Computed values

HSE06+SOC gives electrons in BaSnF6 in R-3 a S (300 K, doping 1e+18 cm⁻³) of -431 μV K⁻¹, a S (300 K, doping 1e+19 cm⁻³) of -238 μV K⁻¹ and a S (300 K, doping 1e+20 cm⁻³) of -83 μV K⁻¹.
r2SCAN meta-GGA gives Mg2SiSe4 in Pnma (at 600 K) a frequency below which phonons contribute 50% of κ_L in 100 nm grains of 51 cm-1 and a frequency below which phonons contribute 90% of κ_L in 100 nm grains of 122 cm-1.